Compound & Space group & Case & Theory & Remark & Result \\
\hline
yttrium indium nitride (Y$_{4}$InN$_{5}$) & C2/m, monoclinic & - & HSE06 & - & calculated band gap 1.78 eV \\
Zn3TeSe2 & Imm2 & - & r2SCAN+rVV10 & - & volume 24.2 Å³/atom \\
Lu2NiFeO6 & P21/c & - & r2SCAN+U & the magnetic order is undecided & net magnetic moment μ 0.60 Bohr magnetons per atom \\
B$_{2}$P$_{2}$Zr & P$\bar{6}$m2, hexagonal & (11$\bar{2}$3) facet & r2SCAN & - & surface energy γ 0.90 J m-2 \\